First-principles data

compound	space group	case	theory	remark	result	expt.
β-SrCN<sub>2</sub>	-	-	TASK	-	hole conductivity effective mass (directional harmonic mean) 1.135 m_e	-
ordered Sn<sub>0.5</sub>Ge<sub>0.5</sub>S<sub>2</sub>	P2/m	+4.5% shear strain between [010] and [001]	LDA	-	hole conductivity effective mass (directional harmonic mean) 0.759 m_e; elastic strain energy 7.204 meV/atom; shearing stress 2.568 GPa	-
GaAlSc<sub>4</sub>N<sub>6</sub>	C2/m	-	r2SCAN	-	hole conductivity effective mass (directional harmonic mean) 0.453 m_e	-
KF	Fm-3m	-1% uniaxial strain along [001]	revPBE+D3(BJ)	doubtful	hole conductivity effective mass (directional harmonic mean) 2.896 m_e	-
WMoS2Se2	P3m1	at 0.5 GPa	GFN1-xTB (tight binding)	-	hole conductivity effective mass (directional harmonic mean) 0.648 m_e	-
trigonal Se	-	-1% uniaxial strain along [11-20]	r2SCAN+D3(BJ)	doubtful	hole conductivity effective mass (directional harmonic mean) 0.384 m_e	unstrained Se (trigonal, P3121): hole mass = 1.4 m_e (density-of-states)
Al<sub>5</sub>GaP<sub>6</sub>	Cm	+3% biaxial strain in the (100) plane, other dimensions held	LDA	-	hole conductivity effective mass (directional harmonic mean) 0.300 m_e	-
Ba2ZrPbO6	P4/mmm	on the lattice of Ba2TiPbO6	PBE	doubtful	hole conductivity effective mass (directional harmonic mean) 0.581 m_e	-
cubic perovskite BiAlO<sub>3</sub>	Pm-3m	at 5 GPa	r2SCAN+SOC	doubtful	hole conductivity effective mass (directional harmonic mean) 1.189 m_e	-
Ti<sub>2</sub>PbSiO<sub>8</sub>	P3m1	-	r2SCAN	doubtful	hole conductivity effective mass (directional harmonic mean) 2.657 m_e	-
ordered ZnS<sub>0.75</sub>Se<sub>0.25</sub>	P3m1	-	PBE	-	hole conductivity effective mass (directional harmonic mean) 0.385 m_e	-
ordered InGa<sub>0.5</sub>Al<sub>0.5</sub>O<sub>3</sub>	Cm	-2.4% biaxial strain in the (100) plane	r2SCAN	doubtful	hole conductivity effective mass (directional harmonic mean) 1.636 m_e	-
MgNaBO<sub>3</sub>	C2/c	+1% uniaxial strain along [100]	PBEsol	doubtful	hole conductivity effective mass (directional harmonic mean) 1.579 m_e	-
NaI	Fm-3m	-3% uniaxial strain along [111]	PBEsol	-	hole conductivity effective mass (directional harmonic mean) 0.722 m_e; elastic strain energy 1.719 meV/atom; axial stress under uniaxial loading (tensile positive) -0.520 GPa	-
In<sub>2</sub>SiGeO<sub>7</sub>	Cm	+1.6% uniaxial strain along [001]	PBEsol	doubtful	hole conductivity effective mass (directional harmonic mean) 2.352 m_e	-
ordered Cd<sub>0.5</sub>Mg<sub>0.5</sub>S<sub>0.5</sub>Se<sub>0.5</sub>	P3m1	+0.5% biaxial strain in the (11-20) plane	rSCAN	-	hole conductivity effective mass (directional harmonic mean) 0.482 m_e	-
Zn<sub>2</sub>MgO<sub>3</sub>	P3m1	+2.4% biaxial strain in the (0001) plane	GLLB-SC	-	hole conductivity effective mass (directional harmonic mean) 1.020 m_e	-
In2CdF4	I4/mmm	-	PBEsol	-	hole conductivity effective mass (directional harmonic mean) 2.452 m_e	-
ordered Cd<sub>0.8</sub>Zn<sub>0.2</sub>Se<sub>0.4</sub>Te<sub>0.6</sub>	Imm2	-	PBEsol	-	hole conductivity effective mass (directional harmonic mean) 0.135 m_e	-
Pb2BiTaO6	Pmm2	-	rev-vdW-DF2	doubtful	hole conductivity effective mass (directional harmonic mean) 1.366 m_e	-
ordered Hf<sub>0.5</sub>Ti<sub>0.5</sub>F<sub>4</sub>	P2	-	r2SCAN	doubtful	hole conductivity effective mass (directional harmonic mean) 6.155 m_e	-
ordered W<sub>0.5</sub>Mo<sub>0.5</sub>S<sub>2</sub>	-	two-dimensional structure, +1.5% uniaxial strain along a shortest lattice vector, other dimensions held	GFN1-xTB (tight binding)	-	hole conductivity effective mass (directional harmonic mean) 1.089 m_e; elastic strain energy 2.091 meV/atom; σ<sub>2D</sub> (uniaxial, tensile positive) 1.436 N/m	-
ordered LiTa<sub>0.5</sub>Nb<sub>0.5</sub>O<sub>3</sub>	P4/m	-	PBEsol	-	hole conductivity effective mass (directional harmonic mean) 1.726 m_e; G<sub>Hill</sub> 103.0 GPa; Young's modulus E in the Hill approximation 253.1 GPa; stiffness matrix element C11 248.1 GPa; stiffness matrix element C12 110.9 GPa	-
SnTiSr<sub>2</sub>O<sub>6</sub>	Fm-3m	-	PBEsol	doubtful	hole conductivity effective mass (directional harmonic mean) 1.076 m_e	-